DFT results

* ZnTe in F-43m, Al on Zn's site: HSE (remark: further charges may be stable) (+/-) CTL above the VBM 2.26 eV, (+/-) CTL below the CBM 0.06 eV
* Al2Ca2O5 in Ima2, N incorporated on the O sublattice, Wyck. 8c, x/a = 0.14, y/b = 0.06, z/c = 0.48: HSE (2+/0) CTL above the VBM 0.96 eV, (2+/0) CTL below the CBM 4.40 eV, (0/-) CTL above the VBM 1.98 eV, (0/-) CTL below the CBM 3.38 eV
* BeLiN in P21/c, Al incorporated on the Be sublattice: DD-RSH-CAM (+/0) CTL above the VBM 3.56 eV, (+/0) CTL below the CBM 1.40 eV, (0/-) CTL above the VBM 3.96 eV, (0/-) CTL below the CBM 1.00 eV
* monoclinic HfO2 in P21/c, F on O's site next to Lu on Hf's site: PBE0 (+/0) CTL above the VBM 0.60 eV, (0/-) CTL above the VBM 6.06 eV